Computed values

## Co4HfZrSi4 in C2/m, +1.8% shear strain between [001] and [010]
DFT (PBE) results
average distance from each atom to its closest neighbor: 2.362 angstrom
shortest Hf–neighbor distance in the first coordination shell: 2.867 angstrom
longest center-to-vertex distance in the Hf coordination polyhedron: 3.051 angstrom

## BP, sheet
DFT (PBEsol) results
average distance from each atom to its closest neighbor: 1.848 angstrom
geometric thickness (center to center of the outermost atoms): 0.000 angstrom
lattice constant a: 3.201 angstrom
⟨d⟩ from the P site to its 3 NNs: 1.848 angstrom

## WPb<sub>2</sub> in P6<sub>2</sub>22, using the WSn<sub>2</sub> cell parameters
DFT (PBE) results
average distance from each atom to its closest neighbor: 2.922 angstrom
⟨d⟩ from the Pb site to its 10 NNs: 2.991 angstrom

## SnPtSe<sub>2</sub>S<sub>2</sub>, 2D form, biaxial strain ε<sub>∥</sub> = +3%
DFT (PBEsol) results
average distance from each atom to its closest neighbor: 2.487 angstrom
geometric thickness (center to center of the outermost atoms): 3.007 angstrom
shortest Pt–neighbor distance in the first coordination shell: 2.421 angstrom
longest center-to-vertex distance in the Pt coordination polyhedron: 2.521 angstrom